Task: estimate the r2SCAN+rVV10 result for CuSnSb (copper tin antimonide) in P3m1, No. 156.
Answer: V/N 23 A^3/atom

Task: estimate the r2SCAN meta-GGA result for Tb3SbO7 in Cmcm.
Answer: density of states effective mass for electrons 0.54 m₀, effective density of states at the conduction band edge at 300 K 9.9e+18 cm⁻³, ΔE to next CB 1.46 eV, hole effective mass m_h* 1.6 m₀, valence-band density-of-states effective mass 1.9 m₀ and N_v at 300 K 6.6e+19 cm⁻³